At the binary-encounter-Bethe (BEB) theory on Hartree-Fock orbitals with an ωB97M-V threshold level, gaseous Zn(SiMe3) (name: (trimethylsilyl)zinc) (remark: not checked against measurements) shows a maximum total electron-impact ionization cross section of 16.0 Å² and a position of the maximum in the electron ionisation cross-section of 66 eV.